DFT results

crystal	system	theory	remark	result
an O vacancy in amorphous Ga-Zn oxide (Ga:Zn = 1:5)	150-atom sample no. 3	r²SCAN + transition-state theory	a learned potential made the glass; not checked against measurements	log10 of the defect diffusion coefficient in cm²/s at 100 °C, with the Fermi level at the CBM and trapping at charge 0 -25.3; log10 of the defect diffusion coefficient in cm²/s at 200 °C, with the Fermi level at the CBM and trapping at charge 0 -20.4; log10 of the defect diffusion coefficient in cm²/s at 300 °C, with the Fermi level at the CBM and trapping at charge 0 -17.2; log10 of the defect diffusion coefficient in cm²/s at 400 °C, with the Fermi level at the CBM and trapping at charge 0 -15.0
H_i in a-Ga-Zn-O (Ga:Zn = 1:2)	model 4 (156 atoms/cell)	HSE06 (relaxed in HSE06) + transition-state theory with r²SCAN prefactors	a learned potential made the glass; the activation energy is too high, to judge by measurements	log10 of the defect diffusion coefficient in cm²/s at 100 °C, with the Fermi level at the CBM and trapping at charge -1 -18.9; log10 of the defect diffusion coefficient in cm²/s at 200 °C, with the Fermi level at the CBM and trapping at charge -1 -15.2; log10 of the defect diffusion coefficient in cm²/s at 300 °C, with the Fermi level at the CBM and trapping at charge -1 -12.8; log10 of the defect diffusion coefficient in cm²/s at 400 °C, with the Fermi level at the CBM and trapping at charge -1 -11.1